crystal & symmetry & system & functional & remark & result \\
\hline
Cu$_{4}$TiAgPt$_{4}$ & Pmmm & - & r2SCAN+SOC & - & electronic DOS in a window of about ±0.2 eV centered on the Fermi energy 0.499 states/eV per atom \\
Pt2B & P63/mmc & - & DFT (r2SCAN) & - & electronic DOS in a window of about ±0.2 eV centered on the Fermi energy 0.540 states/eV per atom; direction-averaged Drude plasma frequency 5.945 eV; in-plane Drude plasma frequency 6.072 eV; c-axis Drude plasma frequency 5.683 eV; ⟨ρλ⟩ (orientational average) 8.578 10⁻¹⁶ Ω m²; resistivity–mean free path product in the basal plane 8.072 10⁻¹⁶ Ω m² \\
purple plague (AuAl$_{2}$) & Fm$\bar{3}$m & - & LAK & - & electronic DOS in a window of about ±0.2 eV centered on the Fermi energy 0.292 states/eV per atom; mean Fermi speed 11.32 10⁵ m/s \\
Au2ZrAl & P4/mmm & - & HISS & doubtful & electronic DOS in a window of about ±0.2 eV centered on the Fermi energy 0.526 states/eV per atom; mean Fermi speed 6.558 10⁵ m/s \\
FePdOTe & P4/nmm & uniaxial strain ∥ [110]: -0.5% & DFT-PBEsol & - & electronic DOS in a window of about ±0.2 eV centered on the Fermi energy 0.796 states/eV per atom; spin polarization near the Fermi level -38.09 %; largest single-site spin moment (m$_{max}$) 2.714 μ_B; E$_{strain}$ 0.244 meV per atom; tension-positive uniaxial stress -1.127 GPa \\
ordered AlSb$_{0.75}$As$_{0.25}$ & R$\bar{3}$m & - & AM05 & - & electronic DOS in a window of about ±0.2 eV centered on the Fermi energy 0.407 states/eV per atom \\
In$_{4}$AgNi & P4/mmm & at 6 gigapascals & BLYP & - & electronic DOS in a window of about ±0.2 eV centered on the Fermi energy 0.425 states/eV per atom \\
Ba & Im-3m & -3% biaxial strain in the (001) plane & mBEEF & - & electronic DOS in a window of about ±0.2 eV centered on the Fermi energy 1.304 states/eV per atom; mean Fermi speed 3.658 10⁵ m/s; E$_{strain}$ 4.660 meV per atom; mean biaxial stress (tension positive) -0.268 GPa \\
B2 MnNi & Pm$\bar{3}$m & uniaxial strain ∥ [110]: +1.6% & DFT (r2SCAN) & - & electronic DOS in a window of about ±0.2 eV centered on the Fermi energy 0.522 states/eV per atom; mean Fermi speed 4.222 10⁵ m/s; spin polarization near the Fermi level -38.31 %; largest single-site spin moment (m$_{max}$) 3.882 μ_B; E$_{strain}$ 2.216 meV per atom; tension-positive uniaxial stress 3.604 GPa \\
WSc & P4/nmm & - & hybrid DFT (HSE06) & - & electronic DOS in a window of about ±0.2 eV centered on the Fermi energy 0.598 states/eV per atom; mean Fermi speed 3.775 10⁵ m/s \\
Zn$_{2}$Pt$_{2}$Ba & I4/mmm & at 3 gigapascals & DFT (LDA) & - & electronic DOS in a window of about ±0.2 eV centered on the Fermi energy 0.374 states/eV per atom \\
TiNiIn & P63/mmc & - & DFT (r2SCAN) & - & electronic DOS in a window of about ±0.2 eV centered on the Fermi energy 0.706 states/eV per atom; direction-averaged Drude plasma frequency 4.649 eV; in-plane Drude plasma frequency 2.833 eV; c-axis Drude plasma frequency 6.985 eV; ⟨ρλ⟩ (orientational average) 10.10 10⁻¹⁶ Ω m²; resistivity–mean free path product in the basal plane 24.33 10⁻¹⁶ Ω m² \\